Q: What does r2SCAN+rVV10 give for the reaction Ge-S + HF → Ge-F + H-S of one molecule with one Ge-S bond in a-GeS2 (at one 2.27 Å bond picked as typical, with the attacked Ge bonded to 4 S, and the leaving S to 2 Ge at an angle of 82° to the bond, in the product) (remark: a learned potential made the glass)?
A: The Bader effective charge of the Ge being attacked is 1.66 e, the atoms-in-molecules (AIM) net charge of the leaving sulfur is -0.34 e, the partial charge (Bader) on the molecule's F is -0.75 e and the QTAIM charge of the transferred H atom is 0.03 e.

Q: What does r2SCAN+rVV10 give for the reaction Ge-O + H2 → Ge-H + H-O of one molecule with one Ge-O bond in amorphous GeO2 (at one 1.74 Å bond picked as typical, with the attacked Ge bonded to 4 O, and the leaving O to 2 Ge at an angle of 126° to the bond, before the molecule comes) (remark: a learned potential made the glass)?
A: The Bader effective charge of the Ge being attacked is 2.50 e and the atoms-in-molecules (AIM) net charge of the leaving oxygen is -1.25 e.